Calculated properties

| crystal | system | theory | remark | result |
|---|---|---|---|---|
| bare Co(0001) surface | reaction Zr(NMe2)4 → C8H23N4Zr* + H* (by C-H scission; Zr(NMe2)4 = tetrakis(dimethylamido)zirconium), 0.84 nm² cell, gas at 10 Pa | transition-state theory on rev-vdW-DF2//r2SCAN+rVV10 | this method missed its lab check on sticking probabilities; assumes that the H is carried off; crowded by its periodic images; with estimated vibrations | log10(net TOF / s⁻¹) at 150 °C, without competing reactions 4.2; log10(net TOF / s⁻¹) at 250 °C, without competing reactions 4.1; log10(net TOF / s⁻¹) at 350 °C, without competing reactions 4.1; log10(net TOF / s⁻¹) at 450 °C, without competing reactions 4.1 |
| bare Mo(110) surface | reaction nPrCOOH → C4H7O2* + H* (by C-H scission; nPrCOOH = butanoic acid), 1.12 nm² cell, gas at 10 Pa | transition-state theory on rev-vdW-DF2//r2SCAN+rVV10 | this method missed its lab check on sticking probabilities; assumes that the H is carried off; with estimated vibrations | log10(net TOF / s⁻¹) at 150 °C, without competing reactions 4.4; log10(net TOF / s⁻¹) at 250 °C, without competing reactions 4.4; log10(net TOF / s⁻¹) at 350 °C, without competing reactions 4.4; log10(net TOF / s⁻¹) at 450 °C, without competing reactions 4.3 |
| methylated a-SiO2 (SiOCH model) with 2.8 Si-CH3 and 1.4 OH per nm² | reaction O-H* + PH2(tBu) → O-PH(tBu)* + H2 (PH2(tBu) = (tert-butyl)phosphine), 1.45 nm² cell, gas at 10 Pa | transition-state theory on optB88-vdW//r2SCAN+rVV10 | r2SCAN+rVV10 missed its lab check on sticking probabilities; one patch of a glass that a learned potential made; the slab may have a lower form; with estimated vibrations | log10(net TOF / s⁻¹) at 150 °C, without competing reactions -24.9; log10(net TOF / s⁻¹) at 250 °C, without competing reactions -20.4; log10(net TOF / s⁻¹) at 350 °C, without competing reactions -17.3; log10(net TOF / s⁻¹) at 450 °C, without competing reactions -15.0 |
| clean TiN (100) facet | reaction Mo(PhEt)2 → Mo(PhEt)* + PhEt* (Mo(PhEt)2 = bis(ethylbenzene)molybdenum) at a full inhibitor layer of pyridine (bound by pyridine → C5H4N* + ½ H2; 4.5 per nm²), less one molecule per cell,, 1.78 nm² cell, gas at 10 Pa | transition-state theory on r2SCAN+rVV10 | not checked against measurements; a structure isn't fully relaxed; from a constrained structure, not a true saddle; the final products' energy is unknown; with estimated vibrations | log10(net TOF / s⁻¹) at 150 °C, without competing reactions -56.3; log10(net TOF / s⁻¹) at 250 °C, without competing reactions -45.9; log10(net TOF / s⁻¹) at 350 °C, without competing reactions -38.8 |
| bare Ru(0001) surface | reaction HfCp(NMe2)3 → C11H22HfN3* + H* (by C-H scission; HfCp(NMe2)3 = (cyclopentadienyl)tris(dimethylamido)hafnium) at a full inhibitor layer of iodoethane (bound by EtI → C2H4* + I* + ½ H2; 2.5 per nm²), less one molecule per cell,, 1.57 nm² cell, gas at 10 Pa | transition-state theory on rev-vdW-DF2//r2SCAN+rVV10 | not checked against measurements; assumes that the H is carried off; with estimated vibrations | log10(net TOF / s⁻¹) at 150 °C, without competing reactions 1.7; log10(net TOF / s⁻¹) at 250 °C, without competing reactions 2.2; log10(net TOF / s⁻¹) at 350 °C, without competing reactions 0.8 |
| amorphous Si3N4 with 4.3 NH2 and 4.3 NH per nm² | reaction [C6H5S]* + MoCl5 → Cl* + [C6H5S]MoCl4 at a full inhibitor layer of benzenethiol (bound by PhSH + NH2* → C6H5S* + NH3; 3.4 per nm²), less one molecule per cell,, 1.16 nm² cell, gas at 10 Pa | transition-state theory on r2SCAN+rVV10 | not checked against measurements; from a constrained structure, not a true saddle; its edge-sharing tetrahedra may be unusually reactive; its electronic state is in doubt; one patch of a glass that a learned potential made; the slab has a lower form; with estimated vibrations | log10(net TOF / s⁻¹) at 250 °C, without competing reactions -11.6; log10(net TOF / s⁻¹) at 400 °C, without competing reactions -9.5; log10(net TOF / s⁻¹) at 550 °C, without competing reactions -8.1 |
| bare W(110) surface | reaction [C4H7O]* + MoOCl4 → Cl* + [C4H7O]MoOCl3* at a full inhibitor layer of butanal (bound by butanal → C4H7O* + ½ H2; 4.0 per nm²), 1.48 nm² cell, gas at 10 Pa | transition-state theory on rev-vdW-DF2//r2SCAN+rVV10 | not checked against measurements; from a constrained structure, not a true saddle; the adsorbed precursor is ionized, so this holds only at about one per cell; the product can fall back, so it assumes a further step that takes 1 s; the top may be a constrained point on the way into the layer; with estimated vibrations | log10(net TOF / s⁻¹) at 250 °C, without competing reactions -1.9; log10(net TOF / s⁻¹) at 400 °C, without competing reactions -4.7; log10(net TOF / s⁻¹) at 550 °C, without competing reactions -6.4 |
| amorphous Al2O3 with 7.2 OH per nm² | reaction SiMe2Cl2 → SiMe2Cl* + Cl* (SiMe2Cl2 = dichlorodimethylsilane), 1.11 nm² cell, gas at 10 Pa | transition-state theory on ωB97M-V//r2SCAN+rVV10 | r2SCAN+rVV10 missed its lab check on sticking probabilities; a lower path may exist; a product has no bond to the surface, and might desorb; one patch of a glass that a learned potential made; the product can fall back, so it assumes a further step that takes 1 s; the slab has a lower form; with estimated vibrations | log10(net TOF / s⁻¹) at 150 °C, without competing reactions -4.9; log10(net TOF / s⁻¹) at 250 °C, without competing reactions -4.1; log10(net TOF / s⁻¹) at 350 °C, without competing reactions -3.6; log10(net TOF / s⁻¹) at 450 °C, without competing reactions -4.0 |
| OH-terminated amorphous Ta2O5 (4.7 OH nm⁻²) | reaction MoO2Br2 → MoO2Br* + Br*, 1.27 nm² cell, gas at 10 Pa | transition-state theory on rev-vdW-DF2//r2SCAN+rVV10 | this method missed its lab check on sticking probabilities; a higher saddle may lie on the way; includes a surface proton's move; one patch of a glass that a learned potential made; other bonds change too; the product can fall back, so it assumes a further step that takes 1 s; the saddle may be that of another motion; the slab has a lower form; with estimated vibrations | log10(net TOF / s⁻¹) at 150 °C, without competing reactions 4.1; log10(net TOF / s⁻¹) at 250 °C, without competing reactions 2.1; log10(net TOF / s⁻¹) at 350 °C, without competing reactions -0.5; log10(net TOF / s⁻¹) at 450 °C, without competing reactions -2.4 |
| hydrogen-passivated Si0.5Ge0.5(100)-(2×1) surface with a single H on every dimer atom | reaction Ru(tmm)(CO)3 → Ru(tmm)(CO)2* + CO (Ru(tmm)(CO)3 = tricarbonyl(trimethylenemethane)ruthenium), 1.22 nm² cell, gas at 10 Pa | transition-state theory on ωB97M-V//r2SCAN+rVV10 | r2SCAN+rVV10 missed its lab check on sticking probabilities; one random arrangement of the alloy; with estimated vibrations | log10(net TOF / s⁻¹) at 150 °C, without competing reactions -17.0; log10(net TOF / s⁻¹) at 250 °C, without competing reactions -13.9; log10(net TOF / s⁻¹) at 350 °C, without competing reactions -11.8; log10(net TOF / s⁻¹) at 450 °C, without competing reactions -10.2 |
| aminated monoclinic HfO2(001), with 3.8 bridging NH2 and 3.8 bridging OH per nm² | reaction NH2* + BuSH → SBu* + NH3 (BuSH = butanethiol), 1.06 nm² cell, gas at 10 Pa | transition-state theory on optB88-vdW//r2SCAN+rVV10 | r2SCAN+rVV10 missed its lab check on sticking probabilities; the slab has a lower form | log10(net TOF / s⁻¹) at 150 °C, without competing reactions 2.8; log10(net TOF / s⁻¹) at 250 °C, without competing reactions 2.1; log10(net TOF / s⁻¹) at 350 °C, without competing reactions 1.6; log10(net TOF / s⁻¹) at 450 °C, without competing reactions 1.3 |
| bare Cu(111) surface | reaction HfCp(NMe2)3 → Hf(C5H5)(NMe2)2* + NMe2* (HfCp(NMe2)3 = (cyclopentadienyl)tris(dimethylamido)hafnium) at a full inhibitor layer of ethanethiol (bound by EtSH → C2H5S* + ½ H2; 6.1 per nm²), less one molecule per cell,, 1.48 nm² cell, gas at 10 Pa | transition-state theory on r2SCAN+rVV10 | not checked against measurements; a surface atom is drawn up, over an unknown barrier; from a constrained structure, not a true saddle; the final products' energy is unknown; with estimated vibrations | log10(net TOF / s⁻¹) at 150 °C, without competing reactions -31.0; log10(net TOF / s⁻¹) at 250 °C, without competing reactions -26.1; log10(net TOF / s⁻¹) at 350 °C, without competing reactions -22.8 |
| 4H-SiC(0001):H (one Si–H bond per topmost Si) | reaction Si-H* + MoO2Cl2 → Si-MoO2Cl* + HCl, 0.98 nm² cell, gas at 10 Pa | transition-state theory on optB88-vdW//r2SCAN+rVV10 | r2SCAN+rVV10 missed its lab check on sticking probabilities; a lower path may exist; on the hexagonally stacked one of this polytype's two terraces; with estimated vibrations | log10(net TOF / s⁻¹) at 150 °C, without competing reactions -28.3; log10(net TOF / s⁻¹) at 250 °C, without competing reactions -23.0; log10(net TOF / s⁻¹) at 350 °C, without competing reactions -19.4; log10(net TOF / s⁻¹) at 450 °C, without competing reactions -16.8 |
| W native oxide, modeled as a-WO3 with 4.1 OH/nm² | reaction O-H* + Ru(EtCp)2 → O-Ru(EtCp)* + EtCpH (Ru(EtCp)2 = bis(ethylcyclopentadienyl)ruthenium) at a full inhibitor layer of acetic acid (bound by AcOH + OH* → C2H3O2* + H2O; 3.4 per nm²), less one molecule per cell,, 1.46 nm² cell, gas at 10 Pa | transition-state theory on r2SCAN+rVV10 | not checked against measurements; from a constrained structure, not a true saddle; its electronic state is in doubt; one patch of a glass that a learned potential made; the separated products may be too high; with estimated vibrations | log10(net TOF / s⁻¹) at 150 °C, without competing reactions -7.2; log10(net TOF / s⁻¹) at 250 °C, without competing reactions -5.8; log10(net TOF / s⁻¹) at 350 °C, without competing reactions -5.0 |
| hydroxylated monoclinic ZrO2(-111), with 4.5 bridging OH per nm² | reaction O-[C3H9Si]* + Zr(NMe2)4 → O-Zr(NMe2)3* + [C3H9Si]NMe2 (Zr(NMe2)4 = tetrakis(dimethylamido)zirconium) at a full inhibitor layer of (dimethylamino)trimethylsilane (bound by SiMe3(NMe2) + H* → SiC3H9* + C2H7N; 3.0 per nm²), less one molecule per cell,, 1.33 nm² cell, gas at 10 Pa | transition-state theory on optB88-vdW//r2SCAN+rVV10 | not checked against measurements; from a constrained structure, not a true saddle; the top may be a constrained point on the way into the layer; with estimated vibrations | log10(net TOF / s⁻¹) at 150 °C, without competing reactions -10.1; log10(net TOF / s⁻¹) at 250 °C, without competing reactions -9.3; log10(net TOF / s⁻¹) at 350 °C, without competing reactions -8.8 |
| amorphous MoO3 with 4.1 OH/nm² (model of the native oxide on Mo) | reaction [C4H9S]* + HfCl4 → Cl* + [C4H9S]HfCl3 at a full inhibitor layer of butanethiol (bound by BuSH + OH* → C4H9S* + H2O; 4.1 per nm²), 1.46 nm² cell, gas at 10 Pa | transition-state theory on rev-vdW-DF2//r2SCAN+rVV10 | not checked against measurements; from a constrained structure, not a true saddle; one patch of a glass that a learned potential made; the products lie above the transition state; the separated products may be too high; with estimated vibrations | log10(net TOF / s⁻¹) at 150 °C, without competing reactions -10.0; log10(net TOF / s⁻¹) at 250 °C, without competing reactions -8.3; log10(net TOF / s⁻¹) at 350 °C, without competing reactions -7.0 |